DFT results

Calculations on As substituting for one Mo atom at a depth of 2.5 Å in Mo(111) with r2SCAN+rVV10 on rescaled rev-vdW-DF2 geometries (remark: the same calculation in rev-vdW-DF2 missed its lab check on pure metals) yield a ΔE_sub (As from AsH3(g) − 3/2 H2(g), Mo to Mo(s)) of 0.26 eV and a solute segregation energy (zero at the corresponding site 5.2 Å deep, negative where this site is more stable) of 0.21 eV.

With HSE06 (relaxed in HSE06), we obtain for vacant O site in amorphous In–Ga–Zn oxide (In:Ga:Zn = 1:2:1) (mean of the samples) (remark: a learned potential made the glass; not checked against measurements; the RPA puts such levels lower in energy) a CTL (+2/0) depth from the CBM, most stable site at each charge of -0.02 eV.

With r2SCAN + Boltzmann transport, we obtain for CuAu-type InMg (remark: this method missed its lab check) an electron mean free path λ along a at 295 K, from the ρλ product and the phonon-limited resistivity of 15.5 nm, a c-axis electron mean free path at 295 K, ρλ/ρph of 14.3 nm, a current-weighted electron mean free path along the a axis at 295 K of 16.4 nm and a λe along c (current-weighted, T = 295 K) of 15.2 nm.

Calculations on an Al dopant on a Si site in quartz (silica) in P3221 (spin magnetic moments of 1 and 0 μB in charge states 0 and -1, respectively) with r2SCAN + one-dimensional multiphonon theory with HSE06 coupling (remark: from an extrapolated curve; near or past the s-wave limit, so it only shows fast capture; depends on where the coupling is taken; such values missed their lab check badly, and real capture can be far faster) yield a hole-capture cross section of the -1 charge state at room temperature, direct multiphonon process of 5.5e-13 cm².

Calculations on the reaction CH2CHCHC* → CHCHCHC* + H* on Si-terminated CoSi2(111) with harmonic transition-state theory on r2SCAN+rVV10//rev-vdW-DF2 (remark: the same calculation in rev-vdW-DF2 missed its lab check on barriers) yield a log10 of the forward rate coefficient in s⁻¹ at 200 °C of 9.4, a log10 of the forward rate coefficient in s⁻¹ at 300 °C of 10.0, a log10 of the forward rate coefficient in s⁻¹ at 400 °C of 10.4 and a base-10 logarithm of the per-site reverse rate constant in s⁻¹ at 300 °C and unit coverages of 7.2.

With LC-ωPBE-D3(BJ)/SMD//B3LYP-D4, we obtain for the attack of HF2⁻ in water that breaks the Si-Si bond (SiH2-SiH2) of cyclic SiH2(SiH2)3 (an a-Si cluster model) (3 additional explicit water molecules, 1 M etchant, associative mechanism) (remark: this method missed its lab check) a Gibbs free energy of the reactant complex relative to the separated reactants at 25 °C of 25.3 kJ mol⁻¹, a Gibbs energy of activation Δ‡G for TS1 measured from the isolated reactants (formation of the Si-F bond, 25 °C) of 62.3 kJ mol⁻¹, a relative Gibbs energy of intermediate 1 (adduct, 25 °C, separated reactants = 0) of 55.9 kJ mol⁻¹, a G(TS2) − G(separated reactants) for the Si–Si bond-breaking step at 25 °C of 71.8 kJ mol⁻¹, a Gibbs free energy of the second intermediate (bond cleaved, new group on the central atom) relative to the separated reactants at 25 °C of 59.8 kJ mol⁻¹ and a ΔGPC relative to isolated reactants (T = 25 °C) of -103.6 kJ mol⁻¹.

Calculations on the gas-phase reaction Te(NEtMe)2 → Te(NHMe)(NEtMe) + C2H4 with transition-state theory on ωB97M(2)//PBE0-D3(BJ) (remark: not checked against measurements) yield a log10 k∞ (s⁻¹) at 200 °C of -16.6, a log10 k∞ (s⁻¹) at 300 °C of -11.4 and a log10 k∞ (s⁻¹) at 400 °C of -7.7.

Calculations on the reaction Ru(PhEt)(chd)* + O* → Ru(chd)* + cyclo[C(CH2CH3)(O)CHCHCHCHCH]* on Ru(0001) precovered with 7.5 O per nm² (1.59 nm² cell, PhEt: ethylbenzene, chd: 1,3-cyclohexadiene) with rev-vdW-DF2 (remark: this method missed its lab check on clean surfaces' barriers; only an estimate, as no saddle converged) yield an E_act vs. separately adsorbed reactants of 2.13 eV.

With DFT-HSE06, we obtain for Sc_Mo point defect in suspended monolayer 2H-MoS2 (remark: such sites, shapes and spins missed their lab check) a net magnetic moment from spin at q = -2 of 1 μB, a minimum Sc–S distance for defect charge -2 of 2.50 Å and a q_Bader(Sc), charge state -2 of 1.71 e.

Calculations on zinc blende Ga0.75Sc0.25N with In on 16.7% of the cation sites (stress-free, one quasi-random Ga28Sc12In8N48 cell) with r2SCAN+rVV10 yield a crystal volume per cation-sublattice site of 25.35 Å^3.

Calculations on the reaction Mo(cht)(CO)3 → Mo(cht)(CO)2* + CO (Mo(cht)(CO)3 = tricarbonyl(cycloheptatriene)molybdenum) at a full inhibitor layer of acetylacetone (enol) (bound by Hacac + OH* → C5H7O2* + H2O; 3.6 per nm²) on amorphous Al2O3 with 7.2×10¹⁴ OH/cm² (surface cell area 1.11 nm²) with optB88-vdW//r2SCAN+rVV10 (remark: not checked against measurements; a surface atom is drawn up, over an unknown barrier; an unconfirmed saddle; one patch of a glass that a learned potential made; the slab has a lower form) yield an ETS relative to the separated reactants of 1.72 eV, an activation energy from the adsorbed state of 2.57 eV and a ΔE‡ shift of the TS level by the inhibitor (inhibited − uninhibited, best site on each) of 1.57 eV.

With HSE06 + Boltzmann transport with a constant relaxation time, we obtain for hexagonal CuMg4La in P-62m (cell and coordinates from the r²SCAN meta-GGA) (remark: the same calculation in r2SCAN missed its lab check on Hall coefficients for a constant mean free path; so anisotropic that a polycrystal's value can lie far from the mean) a normal Hall coefficient at 295 K (low field along a, negative for n-type conduction) of 2.64 ×10⁻¹⁰ m³/C, a normal Hall coefficient at 295 K in a weak magnetic field parallel to c (negative for n-type conduction) of 13.8 ×10⁻¹⁰ m³/C and a 295 K ordinary Hall coeff. (low field, avg. over directions, − for electrons, + for holes) of 6.34 ×10⁻¹⁰ m³/C.